Calculated properties

With collision-limit rate theory on CCSD(T)//ωB97X-D3(BJ), we obtain for the gas-phase ligand exchange ZrHCl3 + AlH3 → ZrH2Cl2 + AlH2Cl (remark: not checked against measurements; no saddle was found, and the real rate may be far lower; the pair may be trapped as a complex) a log10 of an upper limit on the rate constant (cm³ molecule⁻¹ s⁻¹) at 100 °C in the high-pressure limit of -15.8, a log10 of an upper limit on the rate constant (cm³ molecule⁻¹ s⁻¹) at 200 °C in the high-pressure limit of -14.2, a log10 of an upper limit on the rate constant (cm³ molecule⁻¹ s⁻¹) at 300 °C in the high-pressure limit of -13.1 and a log10 of an upper limit on the rate constant (cm³ molecule⁻¹ s⁻¹) at 400 °C in the high-pressure limit of -12.3. With r²SCAN+rVV10 on r²SCAN geometries, we obtain for the recoil ejection of Mo from the surface of monolayer of MoS2 (kick along the outward normal to the Mo atom, which has 6 Mo-S bonds to the surface and lies 1.56 Å below the highest atom, 1.40 nm² cell at 0 K) (remark: not checked against measurements) an unrelaxed removal energy of neutral Mo (all atoms fixed) of 14.03 eV. With optB88-vdW//rev-vdW-DF2, we obtain for the reaction Ir(acac)* → Ir* + acac* on Ir(100) (acac: acetylacetonate) (remark: the same calculation in rev-vdW-DF2 missed its lab check; no saddle was found on the path) a peak energy of the proposed reaction pathway with respect to the adsorbed reactant of 0.72 eV. Calculations on the reaction O-Co(C5H5)* + MeOH → O-Co(OMe)* + CpH (co-reactant's ligand exchange; following O-H* + CoCp2 → O-Co(C5H5)* + CpH; the grafted Co is bonded to one O and one OH of the surface) on alpha-cristobalite SiO2 (101) surface, single silanol coverage 4.9 /nm² (surface supercell of 1.63 nm²) with ωB97M-V//r²SCAN+rVV10 (remark: not checked against measurements; its electronic state is in doubt; the reference surface isn't in its lowest form; the reference surface relaxed to a lower form) yield an E_ads of the unreacted molecule (negative = bound) of -0.66 eV.